Simulation summary

Ruddlesden-Popper Ba2PbO4 in I4/mmm; DFT-r2SCAN; G 48 GPa; Young's modulus of elasticity 123 GPa
tetragonal Sc4GaS3 in I4/mmm; anisotropic Eliashberg theory in r2SCAN; T_c (anisotropic Eliashberg, r2SCAN, any SOC correction included) 0.0 K